DFT results

| crystal | space group | method | magnetic moment per atom [Bohr magnetons per atom] |
|---|---|---|---|
| Rb2CdCoF6 | Cmmm | PBE+U | 0.3 |